iridium monosilicide (Pm-3m, #221); PET-OMAD-S (machine-learned potential); energy relative to the Pnma phase 362.9 meV/atom
NaSbO3 (Cmcm); DFT-LDA (remark: doubtful: it includes the strain energy of another functional's geometry); energy relative to the Pnma phase 14.40 meV/atom